crystal	symmetry	system	method	remark	result
4H-SiC	P63mc	F on C's site next to Ti on Si's site, in its lowest form at each charge	r²SCAN	not checked against measurements	minimum eigenvalue of the elastic dipole tensor P(q = +1), electron chemical potential at the VBM (positive for a defect that expands the host) 1.9 eV; elastic dipole tensor, middle principal component, q = +1, E_F at VBM, positive if the defect expands the lattice 9.2 eV; maximum principal elastic dipole, charge +1, E_F − E_VBM = 0 (positive for expansion) 21.1 eV
niobium metal (Nb)	-	Pd–vacancy pair (V_Nb–Pd_Nb), in the most stable geometry along its diffusion pathway	RPBE	the same calculation in PBEsol missed its lab check	lowest eigenvalue of the elastic dipole tensor (positive for lattice expansion) -11.9 eV; middle principal value of the elastic dipole tensor P_ij (positive = expands the crystal) -11.9 eV; largest principal value of the elastic dipole tensor (positive for lattice expansion) -10.0 eV
monoclinic hafnium dioxide	#14	vacancy-Lu pair (V_O–Lu_Hf), minimum-energy configuration at every charge state	r²SCAN	not checked against measurements	minimum eigenvalue of the elastic dipole tensor P(q = -1), electron chemical potential at the VBM (positive for a defect that expands the host) 1.8 eV; elastic dipole tensor, middle principal component, q = -1, E_F at VBM, positive if the defect expands the lattice 3.9 eV; maximum principal elastic dipole, charge -1, E_F − E_VBM = 0 (positive for expansion) 8.6 eV
wurtzite AlN	P63mc	B on Al's site next to Ca on Al's site, in its lowest form at each charge	DD-r2SCAN	not checked against measurements	algebraically smallest eigenvalue of P_ij, the elastic dipole tensor, in the 0 charge state (positive if the crystal expands) 7.0 eV; intermediate eigenvalue of the elastic dipole tensor in charge state 0 (positive for lattice expansion) 7.5 eV; maximum eigenvalue of the elastic dipole tensor P_ij for q = 0 (positive = expansive) 21.3 eV
sinoite (disilicon dinitride oxide)	-	C-C pair (C_N–C_N), minimum-energy configuration at every charge state	DD-r2SCAN	the supercell may bias an open shell's anisotropy; not checked against measurements	algebraically smallest eigenvalue of P_ij, the elastic dipole tensor, in the 0 charge state (positive if the crystal expands) 5.5 eV; intermediate eigenvalue of the elastic dipole tensor in charge state 0 (positive for lattice expansion) 7.3 eV; maximum eigenvalue of the elastic dipole tensor P_ij for q = 0 (positive = expansive) 12.7 eV
elemental silicon (Si)	-	Cr-Zn pair (Cr_i–Zn_Si), minimum-energy configuration at every charge state	DD-r2SCAN	-	minimum eigenvalue of the elastic dipole tensor P(q = +1), electron chemical potential at the VBM (positive for a defect that expands the host) 2.5 eV; elastic dipole tensor, middle principal component, q = +1, E_F at VBM, positive if the defect expands the lattice 2.5 eV; maximum principal elastic dipole, charge +1, E_F − E_VBM = 0 (positive for expansion) 10.6 eV
alpha-aluminium oxide	-	Zn-N pair (Zn_Al–N_O), minimum-energy configuration at every charge state	HSE	the supercell may bias an open shell's anisotropy; not checked against measurements	minimum eigenvalue of the elastic dipole tensor P(q = -1), electron chemical potential at the VBM (positive for a defect that expands the host) 5.2 eV; elastic dipole tensor, middle principal component, q = -1, E_F at VBM, positive if the defect expands the lattice 16.5 eV; maximum principal elastic dipole, charge -1, E_F − E_VBM = 0 (positive for expansion) 17.0 eV
C-type scandium(III) oxide	-	Zn in an interstitial position, in the most stable geometry along its diffusion pathway	r²SCAN	not checked against measurements	minimum eigenvalue of the elastic dipole tensor P(q = +2), electron chemical potential at the VBM (positive for a defect that expands the host) 7.1 eV; elastic dipole tensor, middle principal component, q = +2, E_F at VBM, positive if the defect expands the lattice 7.1 eV; maximum principal elastic dipole, charge +2, E_F − E_VBM = 0 (positive for expansion) 9.5 eV
wurtzite ZnO	P63mc	Cr on Zn's site, in its lowest form at each charge	DD-r2SCAN	not checked against measurements	minimum eigenvalue of the elastic dipole tensor P(q = +1), electron chemical potential at the VBM (positive for a defect that expands the host) -0.7 eV; elastic dipole tensor, middle principal component, q = +1, E_F at VBM, positive if the defect expands the lattice 1.7 eV; maximum principal elastic dipole, charge +1, E_F − E_VBM = 0 (positive for expansion) 5.4 eV
gallium(III) phosphide (GaP)	-	vacancy-Sc pair (V_Ga–Sc_Ga), in the most stable geometry along its diffusion pathway	r²SCAN	a rival form or path lies close; not checked against measurements	minimum eigenvalue of the elastic dipole tensor P(q = -3), electron chemical potential at the VBM (positive for a defect that expands the host) -2.3 eV; elastic dipole tensor, middle principal component, q = -3, E_F at VBM, positive if the defect expands the lattice 0.3 eV; maximum principal elastic dipole, charge -3, E_F − E_VBM = 0 (positive for expansion) 0.6 eV
cubic yttrium(III) oxide	-	Hf-Al pair (Hf_Y–Al_Y), minimum-energy configuration at every charge state	DD-r2SCAN	not checked against measurements	minimum eigenvalue of the elastic dipole tensor P(q = -1), electron chemical potential at the VBM (positive for a defect that expands the host) -9.1 eV; elastic dipole tensor, middle principal component, q = -1, E_F at VBM, positive if the defect expands the lattice 2.1 eV; maximum principal elastic dipole, charge -1, E_F − E_VBM = 0 (positive for expansion) 3.6 eV
indium(III) phosphide (InP)	-	S in an interstitial position, in the most stable geometry along its diffusion pathway	HSE	the same calculation in r2SCAN missed its lab check	algebraically smallest eigenvalue of P_ij, the elastic dipole tensor, in the 0 charge state (positive if the crystal expands) 5.0 eV; intermediate eigenvalue of the elastic dipole tensor in charge state 0 (positive for lattice expansion) 5.2 eV; maximum eigenvalue of the elastic dipole tensor P_ij for q = 0 (positive = expansive) 18.2 eV